Dichlorodimethylsilane adsorbed on a-Al2O3 (7.2 OH/nm²) (simulation cell cross-section 1.11 nm²) was studied in rev-vdW-DF2//r2SCAN+rVV10 (remark: not checked against measurements; one patch of a glass that a learned potential made; the slab has a lower form), where its E_ads of the molecule (negative = bound) equals -0.80 eV.

Within rev-vdW-DF2//r2SCAN+rVV10, MoO2Cl2 adsorbed on a full inhibitor layer of HCOOH (bound by HCOOH → CHO2* + ½ H2; 5.6 per nm²), less one molecule per cell, on bare TiN(100) surface (simulation cell cross-section 1.78 nm²) (remark: not checked against measurements) is found to have an E_ads of the molecule (negative = bound) of -1.59 eV.

(cyclopentadienyl)tris(dimethylamido)hafnium adsorbed on a full inhibitor layer of ethanol (bound by EtOH + OH* → C2H5O* + H2O; 5.9 per nm²) on a-HfO2 (6.7 OH/nm²) (simulation cell cross-section 1.19 nm²) was studied in r2SCAN+rVV10 (remark: not checked against measurements; one patch of a glass that a learned potential made), where its E_ads of the molecule (negative = bound) equals -0.78 eV.

Within r2SCAN+rVV10, bis(tert-butylimido)bis(dimethylamido)molybdenum adsorbed on a full inhibitor layer of butanal (bound by butanal → C4H7O* + ½ H2; 5.9 per nm²), less one molecule per cell, on bare (110) face of molybdenum (simulation cell cross-section 1.54 nm²) (remark: not checked against measurements) is found to have an E_ads of the molecule (negative = bound) of -0.74 eV.

Within HSE06-D3(BJ)//r2SCAN+rVV10, bis(ethylcyclopentadienyl)ruthenium adsorbed on a full inhibitor layer of trimethoxy(propyl)silane (bound by Si(nPr)(OMe)3 + H* → SiC5H13O2* + CH4O; 1.6 per nm²) on a-Ta2O5 (4.7 OH/nm²) (simulation cell cross-section 1.27 nm²) (remark: not checked against measurements; one patch of a glass that a learned potential made; the slab has a lower form) is found to have an E_ads of the molecule (negative = bound) of -1.04 eV.

Bis(ethylcyclopentadienyl)ruthenium adsorbed on a full inhibitor layer of butylamine (bound by BuNH2 → C4H11N*; 1.7 per nm²) on amorphous Si3N4, surface groups: 4.3 NH2/nm² + 4.3 NH/nm² (simulation cell cross-section 1.16 nm²) was studied in HSE06-D3(BJ)//r2SCAN+rVV10 (remark: not checked against measurements; one patch of a glass that a learned potential made; the reference layer relaxed to a lower form; the slab has a lower form), where its E_ads of the molecule (negative = bound) equals -1.11 eV.

Within r2SCAN+rVV10, bis(cyclopentadienyl)dimethylhafnium adsorbed on a full inhibitor layer of butylphosphonic acid (bound by BuPO3H2 + OH* → PC4H10O3* + H2O; 3.4 per nm²) on amorphous SiO2 with 4.1 OH per nm² (1.45 nm² cell) (remark: not checked against measurements; one patch of a glass that a learned potential made; the slab has a lower form) is found to have an E_ads of the molecule (negative = bound) of -0.83 eV.

Bis(tert-butylimido)bis(dimethylamido)molybdenum adsorbed on a full inhibitor layer of trimethoxy(propyl)silane (bound by Si(nPr)(OMe)3 → SiC5H13O2* + CH2O* + ½ H2; 2.0 per nm²) on bare (110) face of tungsten (simulation cell cross-section 1.48 nm²) was studied in r2SCAN+rVV10 (remark: not checked against measurements), where its E_ads of the molecule (negative = bound) equals -0.90 eV.